{"compound": "Pt15MoSe16", "space_group": "Fmm2", "method": "DFT (r2SCAN)", "bulk elastic modulus [GPa]": 104}
{"compound": "(112) NpRuGa2 surface", "space_group": "Cmcm", "method": "DFT (r2SCAN)", "remark": "on (112), with the saddle 0.32 eV below the gas", "kinetic barrier to dissociative adsorption of H2O gas with the r2SCAN meta-GGA [eV]": 0.00}
{"compound": "monoclinic aluminum niobate", "space_group": "C2/m", "method": "DFT (r2SCAN)", "ε_elec from r2SCAN": 3.90}
{"compound": "NiTa2O6 (nickel tantalate)", "space_group": "P-1", "method": "r2SCAN+U", "volumetric mass density [g cm⁻³]": 7.67, "decomposition energy (negative if stable) [meV atom⁻¹]": 120}
{"compound": "Sc2InN", "space_group": "P63/mmc", "method": "DFT (r2SCAN)", "cell volume per atom [A^3/atom]": 17.1}
{"compound": "LuHfN2", "space_group": "I41/amd", "method": "DFT (r2SCAN)", "formation enthalpy [eV per atom]": -2.00}
{"compound": "GdRuO4", "space_group": "C2/c", "method": "hybrid DFT (HSE06)", "calculated Eg (direct) [eV]": 2.25}
{"compound": "Ca3Pt3Ga", "space_group": "Cmcm", "method": "revTPSS", "total magnetic moment per atom [μ_B/atom]": 0.00}
{"compound": "Cd8Ga8BiP7S8", "space_group": "P1", "method": "r2SCANh", "calculated energy gap [eV]": 1.86}
{"compound": "Y5Te3", "space_group": "Pnma", "method": "DFT (r2SCAN)", "total magnetic moment per atom [μ_B/atom]": 0.00}
{"compound": "Ge7TaTe16", "space_group": "I-4", "method": "r2SCAN+rVV10", "maximum local magnetic moment [μ_B]": 0.35, "saturation magnetic polarisation Js [T]": 0.00, "FM stabilisation energy against the most favourable competing order [meV per magnetic atom]": -14}
{"compound": "BiS2 (bismuth disulfide)", "space_group": "C2/m", "method": "rev-vdW-DF2", "volumetric mass density [g cm⁻³]": 6.30, "decomposition energy (negative if stable) [meV atom⁻¹]": 5}